Cl diffusion along the Σ13 (431)[-111] symmetric tilt grain boundary in fcc Cu | DFT-r2SCAN (remark: this method missed its lab check; may depend on the cell's width) | chlorine interstitial or interstitialcy migration barrier in the [-111] direction: 1.45 eV
Cl diffusion along the coincidence interface of Rh(111) with Si-terminated 3C-SiC(111), lattices matched 4:3 by surface cells, in-plane rotation 30°, SiC lattice strained to fit by 0.7% and 0.7% | DFT-r2SCAN (remark: this method missed its lab check; an idealized interface; may depend on the cell's width) | chlorine interstitial or interstitialcy migration barrier in the [-101] direction: 1.35 eV | chlorine interstitial or interstitialcy migration barrier in the [1-21] direction: 1.35 eV